Calculated properties

The band of the O-H stretch of OH bonded to Si (the higher in wavenumber of 2 such; 2 modes per cell) at the reacting site after the step Hf-O-H* + HfCl4 → Hf-O-HfCl3* + HCl (earlier: HfCl4 binds at O-H and loses Cl as HCl, then H2O replaces the grafted group's Cl with OH, releasing HCl (three times)) on OH-terminated α-cristobalite SiO2(101) with 4.9 single Si-OH groups per nm² (lateral cell size 1.6 nm²) was studied in DFT (PBEsol) (remark: such values missed their lab check in r2SCAN+rVV10; the product may have lower forms), where its harmonic freq. (intensity-weighted avg.) equals 3636 cm⁻¹.
A loss peak (mostly the Ge-H stretch of GeH bonded to Ge and two Si) in the infrared difference spectrum (after less before, reacting groups only, field normal to the surface, 20 cm-1 line width) of the step Cl* + H* → HCl(g) (at the two atoms of one dimer (Ge-Cl and Ge-H)) on otherwise clean Si(001)-(2×1) surface (lateral cell size 2.4 nm²) was studied in r2SCAN+rVV10 (remark: the product may have lower forms), where its harm. freq. equals 2097 cm⁻¹.